LuNiZn<sub>4</sub> [#216] by DFT (PBEsol) → lowest q = 0 optical phonon frequency ν<sub>opt</sub> (minus sign if imaginary) 51.40 cm^-1